Computed values

Calculations on a substitutional Se impurity at the O site in β-gallia (#12) (lowest formation energy configuration for each q) with hybrid DFT (HSE06) (remark: not checked against measurements) yield a relaxation volume of the defect with charge 0 of 15.3 Å^3, a slope of the defect formation energy versus biaxial strain in the (001) plane (tensile positive) for charge state 0 of -165 meV/% and a strain derivative of the defect formation energy under uniaxial tension along [100], charge state 0 of -19 meV/%.
Calculations on the Σ9 (114)[1-10] symmetric tilt grain boundary in rock-salt ZrN with r2SCAN + Landauer transport (remark: this method missed its lab check on pure metals' clean boundaries; may not be converged) yield a Sharvin-corrected specific resistance of 3.13 fΩ m², a mean electron reflectivity of 77.4 % and a Landauer conductance per unit area of 0.2472 ×10¹⁵ S/m².
Calculations on MoO2Cl2 adsorbed on a full inhibitor layer of 1,2,4-triazole (bound by triazole + OH* → C2H2N3* + H2O; 3.4 per nm²) on amorphous SiO2 with 4.1 OH per nm² (1.45 nm² cell) with transition-state theory on r2SCAN+rVV10 (remark: not checked against measurements; one patch of a glass that a learned potential made; the slab has a lower form; with estimated vibrations) yield a molecular desorption activation energy from the local Arrhenius slope at 400 °C of 0.94 eV, a log10 of the frequency factor for molecular desorption in s⁻¹ at 400 °C of 17.3, a log10 of the first-order rate constant for molecular desorption in s⁻¹ at 250 °C of 8.2, a log10 of the first-order rate constant for molecular desorption in s⁻¹ at 400 °C of 10.3 and a log10 of the first-order rate constant for molecular desorption in s⁻¹ at 550 °C of 11.5.
With DFT (r2SCAN), we obtain for a substitutional Hg impurity at the Hf site in m-hafnium dioxide (net magnetization 0 μB (q = 0), 1 μB (q = -1)) (remark: a lower electronic state was found; one vibration describes it poorly; such values missed their lab check) an electron–phonon coupling strength (Huang–Rhys factor) in charge state 0, from the geometry of charge state -1 of 5.9, a ħω_eff, charge state q = 0, along the 0/-1 configuration coordinate of 63 meV, an electron–phonon coupling strength (Huang–Rhys factor) in charge state -1, from the geometry of charge state 0 of 130 and a ħω_eff, charge state q = -1, along the 0/-1 configuration coordinate of 31 meV.
Calculations on interstitial Ag in 4H-carborundum (spin-polarized, total moment 1 μB at charge state +2 and 0 μB at charge state +1, not the lowest-energy structure but a metastable one at charge state +1) with HISS (remark: such barriers missed their lab check, and real ones can be far lower) yield a Marcus barrier for hole capture in charge state +1 of 0.16 eV.
With DFT (r2SCAN), we obtain for an In atom (bonded to 5 O at 2.08 to 2.25 Å) in amorphous In-Zn-O with In:Zn = 2:1 (defect-free, melt-quenched sample 2) (remark: such values missed their lab check, which had only other elements; a learned potential made the glass) a ¹¹⁵In quadrupole coupling C_Q (eQV_zz/h) of 194 MHz and an asymmetry η_Q of the quadrupole coupling tensor of 0.66.
With optB88-vdW//rev-vdW-DF2, we obtain for an adlayer of iPr-dad on Al/Co-terminated CoAl(110) (1.6 nm² cell, iPr-dad: 1,4-diisopropyl-1,4-diazabutadiene) (remark: not checked against measurements) an adsorption energy per adsorbate averaged over the adlayer, 0.6 per square nanometre, negative if bound of -3.07 eV, an adsorption energy per adsorbate averaged over the adlayer, 1.3 per square nanometre, negative if bound of -3.15 eV and an adsorption energy per adsorbate averaged over the adlayer, 1.9 per square nanometre, negative if bound of -2.78 eV.
With LDA on PBEsol geometries, we obtain for a random distribution of aluminum vacancies in tetragonal Ru2Al3 (#139) (10% of Al sites, equivalent to 6.0 per 100 total lattice sites) a N(E_F) of 0.51 states/(eV atom).
Calculations on the clean Ru(0001) surface after uptake of 1.3 H atoms/nm² (surface unit cell of 0.76 nm²) with r2SCAN+rVV10 yield a mean Bader atomic charge q_B of added fcc-site H bonded to 3 neighboring Ru of -0.29 e and an average bond distance r(H–Ru) at the fcc adsorption site (added H coordinated by 3 Ru) of 1.899 Å.
Calculations on a kink in the [001]-oriented step on the (110) surface of cubic W (wolfram) (#229) (stepped and kinked (10 5 -1) surface, not reconstructed, inter-kink distance = 7.9 Å, terrace width = 6.7 Å, at the W site coordinated by 9 atoms within 3.28 Å) with DFT-PBEsol yield an atomic shift from the bulk-truncated position perpendicular to the vicinal plane (positive toward the vacuum) of -0.12 Å, an average change from bulk in the lengths of bonds to neighboring atoms of -2.1 % and a centre of gravity of the occupied d states referenced to the Fermi energy of -2.32 eV.
Calculations on lutetium-doped wurtzite GaN (8.33% of cation sites) (film orientation (0001), biaxial strain +2%, one Ga44Lu4N48 SQS, switching path: uniform, via layered hexagonal) with DFT (r2SCAN) (remark: the same calculation in r2SCAN+rVV10 missed its lab check; real films switch at far lower fields) yield an intrinsic coercive field from the maximum slope of the switching path, forward of 34.2 MV/cm and an E_c (intrinsic, max. path slope, backward) of 34.4 MV/cm.
Calculations on the etch step (*Ge)2GeF2 + HF(g) + NH3(g) → (*Ge)GeF3 + *GeH + NH3(g) (HF breaking the Ge-Ge back bond, with NH3 as the proton's relay; once the site has reacted with 1 HF) on H-terminated Ge(111) (one H per surface Ge atom) (1.25 nm² supercell) with r2SCAN+rVV10 yield a Δμ per cell along the outward normal (final minus initial surface, any gaseous product removed) of -0.17 e Å.